First-principles data

Crystal, Symmetry, Case, Theory, Remark, Result
gas-phase ligand exchange TaCp(CO)4 + AlH3 → TaH(CO)4 + AlH2Cp, -, -, ωB97M-V//ωB97X-D3(BJ), -, Eckart tunneling factor at the highest transition state (100 °C) 1; Eckart tunneling factor at the highest transition state (200 °C) 1; Eckart tunneling factor at the highest transition state (300 °C) 1; Eckart tunneling factor at the highest transition state (400 °C) 1
amorphous gallium-zinc oxide (5:1 Ga:Zn), -, "Ga atom (with a share of the trapped electrons; neighbours O at 1.87, 1.88 and 1.93 Å; nearest metal Ga at 2.40 Å; 1.57 Å from the defect) at an O vacancy (charge 0; the missing O was bonded to 3 Ga; nearest metals Ga at 1.4 Å, Ga at 1.6 Å, Ga at 2.6 Å, Ga at 3.3 Å and Ga at 3.3 Å)", LAK on r²SCAN geometries, such values missed their lab check; a learned potential made the glass; includes a lasting rearrangement of the glass, quadrupole coupling C_Q of ⁷¹Ga -28.4 MHz; field-gradient asymmetry η 0.69
non-crystalline In–Ga–Zn oxide with [In]:[Ga]:[Zn] = 5:1:6, -, "O atom (bonded to 3 In and 1 Zn; to 4 In and 1 Zn without the defect; 2.77 Å from the defect) at an O vacancy holding one H (charge -1; as H on metal; the missing O was bonded to 4 In; nearest metals In at 1.5 Å, In at 2.1 Å, In at 2.2 Å, In at 2.5 Å and Zn at 3.7 Å)", HSE06 on r²SCAN geometries, "such values missed their lab check; a learned potential made the glass; it may ionize in a larger cell; metals trap two of the electrons, and in HSE06 such forms are almost never as stable as charge +1", quadrupole coupling C_Q of ¹⁷O 2.33 MHz
dissociation of adsorbed Si3H8 into SiH3SiHSiH3* and H* on the Ru/Si-terminated (110) surface of CsCl-type RuSi at a Cl precoverage of 7.2 nm⁻², -, slab area 0.97 × 10⁻¹⁴ cm² per cell, r²SCAN+rVV10//rev-vdW-DF2, "the same calculation in rev-vdW-DF2 missed its lab check on clean surfaces' barriers; the barrier may be too high, as the path starts above the reactants' lowest state; the surface itself rearranges; the clean surface was searched harder than the layer", "energy of the transition state less that on the clean surface, both relative to the gas 2.39 eV"
diamond-cubic Ge, -, "nearest-neighbor Si_Ge–V_Ge pair, M_tot = 2 μ_B at q = -2, M_tot = 1 μ_B at q = -3", DD-r²SCAN, "the spin is unsure; the pair isn't bound at some charges; depends on the cell's size; from an extrapolated curve; such barriers missed their lab check, and real ones can be far lower", classical capture barrier from the configuration-coordinate curves (electron capture at charge -2) 0.03 eV
diffusion of the interstitial O along the coincidence interface of NiAl(110) with N-terminated wurtzite AlN(000-1), -, "matched at 8:11 surface cells, rotated by 12.4°, AlN strained by 3.7% and -2.7%", PBEsol, the same calculation in r2SCAN missed its lab check; an idealized interface; some host atoms leave their sites in the lowest form, segregation energy from the same defect in bulk NiAl (negative if bound) -2.75 eV
Na2Si2O5 in the amorphous state, -, "reaction Si-O + HF → Si-F + H-O of one molecule with one Si-O bond, at one 1.58 Å bond picked for a low product, with the attacked Si bonded to 4 O, and the leaving O to 1 Si and 3 Na at angles of 98°, 104° and 114° to the bond, in the product", r²SCAN+rVV10, a learned potential made the glass; other bonds change too; the molecule splits at another bond first; the attacked bond doesn't fully break, Bader charge of the attacked Si 3.22 e; Bader charge of the leaving O -1.52 e; Bader charge of the molecule's F -0.90 e; Bader charge of the transferred H 0.66 e
"slab model of the orthorhombic Pca21 ZrO2 (101) surface (free-standing, 8 cation layers)", -, "polar c axis, coverage of 3 H2O per 37 Å² on each face", PBEsol on r²SCAN+rVV10 geometries, not checked against measurements; includes the effect of the field from its faces' net charge; it may have no barrier to the lower form; only metastable, "excess energy per surface area (mean of both faces, relative to the crystal and free H2O at 0 K) -0.050 J/m²; energy relative to the bulk monoclinic (P21/c) phase and free H2O at 0 K 37.8 meV per cation"
oxygen-vacancy–nitrogen complex near the interface of Al2O3-capped Al0.25Ga0.75N(0001), -, "1.1 Å inside the a-Al2O3 layer, measured from interface 2 with the N-face (000-1) of Al0.25Ga0.75N", r2SCAN, one site in one model; a nearby site is lower; a lower state of another sort isn't counted; a lower structure may be missing; not checked against measurements, binding energy (positive if bound) relative to a free N atom (Fermi level at the VBM of Al0.25Ga0.75N) 4.15 eV
wurtzite AlN, -, "nearest-neighbor Si_Al–N_i pair, charge state +1, Cs symmetry", RPBE at r²SCAN's lattice, -, bond length N-N (at the defect) 1.371 Å; mean distance from Si to 4 N neighbours (for the defect's Si) 1.744 Å
"InMe3 adsorbed on zinc-blende ZnS(110), with one H2S for each top Zn, a third of them split into SH and H", -, "molecular adsorbate, areal density 0.82 nm⁻²", HSE06-D3//r²SCAN+rVV10, not checked against measurements, adsorption energy (negative if bound) -0.94 eV
non-crystalline In–Ga–Zn oxide with [In]:[Ga]:[Zn] = 1:3:6, -, "O atom (neighbours Ga at 1.80 Å (which has 4 O), Zn at 1.89 Å (4 O), Zn at 1.95 Å (4 O)), defect-free, melt-quenched sample 8, broadened by 1 eV, energy scale aligned to the experimental peak of ZnO", r²SCAN with half a core hole, not checked against measurements; a learned potential made the glass, peak cross-section of the O K-edge absorption (1st of 4 peaks) 1.01 Mb; peak cross-section of the O K-edge absorption (2nd of 4 peaks) 1.09 Mb; peak cross-section of the O K-edge absorption (3rd of 4 peaks) 0.70 Mb; peak cross-section of the O K-edge absorption (4th of 4 peaks) 0.51 Mb
TiN, "Fm-3m, no. 225", "adsorbed atomic C on the (100) surface, vicinal (501), unreconstructed, [010] step direction, terrace width 10.5 Å, C in the middle of the terrace (1 N + 1 Ti of the terrace), 8.4 Å of step per C", PBEsol, converged only to about 0.04 eV, change in the work function from the clean surface's 0.60 eV
gas-phase dissociative ionization e⁻ + Y(iPr)Cl2 → Y(iPr)Cl⁺ + Cl + 2 e⁻, -, -, ωB97M-V//ωB97X-D3(BJ), not checked against measurements, thermochemical threshold energy at 0 K 10.99 eV
zircon-type HfSiO4, -, "nearest-neighbor B_Si–N_O pair, charge +3, spin 1/2, about C1 symmetry, nucleus: Hf with 8 O at 2.00 to 2.43 Å, 3.32 Å from the atom with the most spin", r²SCAN on HSE06 geometries, the isotropic part lacks core polarization, isotropic ¹⁷⁷Hf hyperfine coupling a 21.3 MHz; axial ¹⁷⁷Hf hyperfine coupling b (A∥ = a + 2b) 2.78 MHz
"β-Si3N4(0001) (6.0 NH2/nm², 6.0 NH/nm²)", -, "surface N atom (bonded to 2 Si, and to Hf of the adsorbate; 1.4 Å below the adsorbate-free surface's top heavy atom) beside the adsorbed product of the step Hf-N-H* + TiCl4 → Hf-N-TiCl3* + HCl (earlier: HfCl4 binds at N-H and loses Cl as HCl, then NH3 replaces the grafted group's Cl with NH2, releasing HCl (three times)), adsorbed at an areal density of 0.67/nm²", HSE06 ΔSCF on r²SCAN+rVV10 geometries, "its lab check passed, but had no case like this; the product may have lower forms", "core-level N 1s binding energy (from the vacuum level of the adsorbate-free surface, calibrated to one measured line) 399.83 eV; core-level N 1s binding-energy shift (relative to the substrate's own line) -0.61 eV"
α-cristobalite SiO2(101) with a single-silanol density of 4.9 nm⁻², -, "band of the bend of CH bonded to two C and Hf (mixed with the Si-O stretch of OH bonded to Si; the 4th highest in wavenumber of 5 such; 5 modes per cell) at the reacting site after the step O-Hf(C5H5)2Cl* + H2O → O-Hf(C5H5)2(OH)* + HCl (earlier: HfCp2Cl2 binds at O-H and loses Cl as HCl), computational cell 1.6 nm² in area", PBEsol, "not checked against measurements; another conformer than in r2SCAN+rVV10; the product may have lower forms; rough, from few k-points", "infrared intensity (per cell, summed over both in-plane directions) 240 km/mol"
m-HfO2, -, "nearest-neighbor Mg_Hf–W_Hf pair, charge -2, spin 1, about C1 symmetry, nucleus: Hf with 7 O at 2.06 to 2.25 Å, 3.41 Å from the atom with the most spin", DD-PBE0 on HSE06 geometries, hardly checked against measurements for such a metal; the isotropic part lacks core polarization, isotropic ¹⁷⁷Hf hyperfine coupling a 8.13 MHz; axial ¹⁷⁷Hf hyperfine coupling b (A∥ = a + 2b) -0.24 MHz
the reaction SiHCl2* → SiHCl* + Cl* on Si/Ti-terminated C54-TiSi2(131) (axes a < b < c), -, -, optB88-vdW//rev-vdW-DF2, not checked against measurements, reaction energy (each species adsorbed separately) -0.85 eV
InGaZnO4 (space group R3m) doped with 1.4×10²¹ cm⁻³ S on 2.78% of the O sites, -, "Ga and Zn in separate layers, periodic neutral dopants, site beside 1 Ga and 3 Zn, undoped r2SCAN lattice, site symmetry m, no SOC", r2SCAN, "not checked against measurements; another form is close in energy, and other methods may prefer it", mean energy of the S p level in the valence band (above the valence band edge) -0.31 eV; bottom of the S p level in the valence band (above the valence band edge) -0.45 eV; top of the S p level in the valence band (above the valence band edge) -0.12 eV; filling of the S p level in the valence band 100 %; share on S of the S p level in the valence band 26 %
"vacant O site with NH introduced, near the interface of amorphous Al2O3 on amorphous InGaZnO4", -, "within non-crystalline InGaZnO4, 0.7 Å from interface no. 2", HISS, one site in one model; a metastable level in HSE06; the passivant doesn't stay bonded at the defect; includes a wider rearrangement of the stack; an unsure charge correction; the same calculation in HSE06 missed its lab check, transition level above valence band of amorphous InGaZnO4 (+6/+4) 1.83 eV
(111)-oriented BaTiO3/BaZrO3 perovskite superlattice, -, "1 and 1 cation planes in turn, stress-free, space group Fm-3m", r²SCAN+rVV10, not checked against measurements, share of O in the valence band edge 0.99; share of Ti in the conduction band edge 0.72; share of Zr in the conduction band edge 0.22
Ir(111) (clean surface), -, "ordered monolayer of the phosphonic acid C6H7O3P (R-PO(OH)2 → RPO3H* + ½ H2, R = phenyl), 4.49 molecules/nm², 2 per cell", BEEF-vdW on rev-vdW-DF2 geometries, this kind of calculation missed its lab check; such changes were mostly too negative, change in work function on coating -2.37 eV
bare silicon (001) surface with a 2×1 reconstruction, -, "band of the symmetric Si-Cl stretch of Cl bonded to Si (mixed with the Si-Si stretch of Si bonded to three Cl and Si; the higher in wavenumber of 2 such; one mode per cell) at the reacting site after the step SiHCl3(g) → SiCl3* + H* (at the two atoms of one dimer (bare Si and bare Si)), computational cell 2.4 nm² in area", r²SCAN+rVV10, not checked against measurements; the product may have lower forms, "infrared intensity (per cell, field normal to the surface) 10 km/mol"
reaction Mo((CH3)3CN)2(N(CH3)2)2* → Mo((CH3)3CN)2(CH3NCH2)(N(CH3)2)* + H* on Si-terminated tetragonal MoSi2(112) precovered with 3.6 I per nm², -, slab area 1.65 × 10⁻¹⁴ cm² per cell, r²SCAN+rVV10//rev-vdW-DF2, the same calculation in rev-vdW-DF2 missed its lab check on clean surfaces' barriers; it binds differently on the clean surface, "energy of the transition state less that on the clean surface, both relative to the gas 0.59 eV"
Ru, "Fm-3m, no. 225", "tensile axis ∥ [211], all other σ_ij = 0", PBEsol, past the first instability in r2SCAN, true tensile stress (at 21.2% tensile strain) 48.5 GPa; true tensile stress (at 22.5% tensile strain) 46.2 GPa
bixbyite In2O3, -, "nearest-neighbor Mo_In–H_i pair, 6-coordinate In site, mean In–O bond length 2.19 Å, spin-only moments 1 μB (charge +3) and 2 μB (charge +2)", DD-r²SCAN, a lower electronic state was found; the pair isn't bound at some charges; the host also self-traps holes; such values missed their lab check, vertical emission energy if radiative (hole capture at charge +2) 1.21 eV; vertical photoionization energy (hole release from charge +3) 3.45 eV
the gas-phase dissociative ionization e⁻ + Cu(acac)(thf) → Cu(acac)⁺ + THF + 2 e⁻, -, "acac: acetylacetonato, thf: tetrahydrofuran", r²SCAN-D4//ωB97X-D3(BJ), not checked against measurements; the double hybrid and the other functionals disagree, thermochemical threshold energy at 0 K 8.24 eV
alpha-Al2O3, R-3c, "C on O's site next to Hf on Al's site, in its lowest form at each charge", DD-r²SCAN, not checked against measurements, "lowest principal value of the elastic dipole (positive if it expands the crystal) (charge +1, Fermi level at the valence band top) 17.9 eV; middle principal value of the elastic dipole (positive if it expands the crystal) (charge +1, Fermi level at the valence band top) 24.7 eV; highest principal value of the elastic dipole (positive if it expands the crystal) (charge +1, Fermi level at the valence band top) 34.4 eV"
isolated Bi adatom at the A-type step (square microfacet) of Al(111), -, -, transition-state theory on PBEsol with r²SCAN+rVV10's prefactor, the same calculation in r2SCAN+rVV10 missed its lab check on barriers, rate per path of hopping on the terrace (25 °C) 2.8e+09 s⁻¹; rate per path of hopping on the terrace (100 °C) 9.8e+09 s⁻¹; rate per path of hopping on the terrace (250 °C) 4.1e+10 s⁻¹
hydroxylated rutile SnO2(110) with 4.7 terminal OH and 4.7 bridging OH per nm², -, "reaction O-Sn(tBu)(NMe2)2* + H2O → O-Sn(tBu)(NMe2)(OH)* + HNMe2 (co-reactant's ligand exchange; following O-H* + Sn(tBu)(NMe2)3 → O-Sn(tBu)(NMe2)2* + HNMe2; the grafted Sn is bonded to one O of the surface), slab model with a 1.29 nm² lateral cell", RPBE//r²SCAN+rVV10, r2SCAN+rVV10 missed its lab check on barriers; a lower path may exist; other bonds change too; sensitive to the slab's thickness, "reverse barrier (from the adsorbed products) 0.62 eV; overall barrier (largest rise from any state to a later one, desorption included) 0.57 eV"
amorphous indium-zinc oxide (1:5 In:Zn), -, "13 O atoms (those within 4 Å of the defect) at interstitial H (charge -1; as H on metal; nearest metals Zn at 1.7 Å, Zn at 1.7 Å, Zn at 2.9 Å, Zn at 3.1 Å and Zn at 3.2 Å)", r2SCAN, "not checked against measurements; a learned potential made the glass; usually not the lowest form at this charge; without the cell's charged background, about 0.2 eV higher per unit of positive charge", mean initial-state O 1s binding-energy shift (relative to the same atoms without the defect) -0.08 eV